According to DFT (r2SCAN), ZnPb3S4 (Pm-3m) has a formation energy from the elements of -0.52 eV/atom. According to DFT (r2SCAN), the (100) surface of Ti2Pd2Ag (P4/mbm) (7.4 Å film) has a surface energy per unit area of 1.99 J/m^2. At the DFT (r2SCAN) level, Hf2VN2 (C2/m) shows a DOS within ~0.4 eV of EF of 0.409 states/eV per atom, a G_VRH of 149.1 GPa, a Young's modulus (Voigt–Reuss–Hill average) of 368.3 GPa, a Poisson's ratio (Hill) of 0.235, a speed of sound (longitudinal, polycrystalline) of 6.092 km s⁻¹ and a polycrystalline transverse sound velocity of 3.584 km s⁻¹. At the hybrid DFT (HSE06) level, Pd8NiPt3 (P1) (remark: doubtful: it includes the strain energy of another functional's geometry) shows a mixing energy relative to Pd2Ni and Pd2Pt in the C2/m structure of -23.28 meV per atom. At the DFT-PBEsol level, Na2LiWO3F3 (R3) shows a G_VRH of 25.64 GPa, a Young's modulus (Voigt–Reuss–Hill average) of 65.78 GPa, an elastic tensor component C11 of 88.79 GPa, an elastic tensor component C12 of 31.76 GPa, an elastic tensor component C13 of 31.80 GPa and an elastic tensor component C33 of 85.89 GPa. According to DFT-PBEsol, MoRu4Al3 (I4/mmm) has an atomic volume of 13.5 Å^3/atom. At the DFT (r2SCAN) level, a zirconium substitutional on hafnium (Zr_Hf) (6-fold site) in Ti2Ni-type Hf2Rh (1 in 16) shows a substitutional energy of 0.07 eV. At the DFT-PBEsol level, ilmenite CdTiO3 shows an absorption edge at α = 10 μm⁻¹ of 3.384 eV, a R at 589 nm of 20.07 %, a 589 nm refractive index of 2.623, an absorption index k at 589 nm of 0.000, a 193 nm refractive index of 2.242 and an absorption index k at 193 nm of 1.344.